## ordered AlP0.8Sb0.2 in I-4
SCAN+rVV10 results
hole mass (harmonic mean over directions): 0.348 m_e

## SiC3N4 in Pm
r²SCAN results
hole mass (harmonic mean over directions): 0.693 m_e
energy of mixing from CN and SiN in the Pnnm structure: 230.6 meV/atom

## ordered Mg0.2Zn0.8Se0.2Te0.1S0.7 in Pm
PBEsol+D3(BJ) results
hole mass (harmonic mean over directions): 0.367 m_e

## Au2AgK3As2 in C2/m
LAK results
hole mass (harmonic mean over directions): 0.544 m_e
energy of mixing from K3Au3As2 and K3Ag3As2 in the R-3m structure: -10.41 meV/atom